DFT results

r2SCAN with semicore states predicts that an In atom (bonded to 6 O at 2.10 to 2.27 Å) in melt-quenched amorphous InGaZnO$_4$ (quench rate 270 K/ps) (undefected host, quenched structure no. 2) (remark: such values missed their lab check, which had only other elements; a learned potential made the glass) has a quadrupole coupling C_Q of ¹¹⁵In of -207 MHz.